{"formula": "NbVMo2", "sg": "Fm-3m", "case": "(110) surface, 8.8 Å film", "xc": "PET-MAD-S 1.6 (machine-learned potential)", "surface energy [J/m2]": 2.61}
{"formula": "(110) intermetallic MnFeAl2 surface", "sg": "Cmcm", "case": "4.1 Å thick", "xc": "DFT (PBEsol)", "surface energy [J/m2]": 1.94}